binary-encounter-Bethe (BEB) theory on Hartree-Fock orbitals with an ωB97M-V threshold predicts that gaseous GaMeI (name: iodo(methyl)gallium) (remark: not checked against measurements) has a total electron ionization cross section at 50 eV of 11.5 Å², a total electron ionization cross section at 70 eV of 11.5 Å², a total electron ionization cross section at 100 eV of 10.7 Å², a total electron ionization cross section at 200 eV of 8.15 Å², a total electron ionization cross section at 500 eV of 4.75 Å² and a total electron ionization cross section at 1000 eV of 2.92 Å².
binary-encounter-Bethe (BEB) theory on Hartree-Fock orbitals with an ωB97M-V threshold gives gaseous BCl2(PH3) (name: dichloro(phosphine)boron) (remark: not checked against measurements) a total electron ionization cross section at 50 eV of 12.7 Å², a total electron ionization cross section at 70 eV of 13.0 Å², a total electron ionization cross section at 100 eV of 12.3 Å², a total electron ionization cross section at 200 eV of 9.35 Å², a total electron ionization cross section at 500 eV of 5.29 Å² and a total electron ionization cross section at 1000 eV of 3.16 Å².